Computed values

[r²SCAN] PbZrO3 (P21/m), at 12 GPa (remark: without LO-TO splitting): highest-frequency Γ mode without LO–TO splitting = 691 cm^-1
[HSE06+D3(BJ)] SbN9 (R-3) (remark: without LO-TO splitting): highest-frequency Γ mode without LO–TO splitting = 2288 cm^-1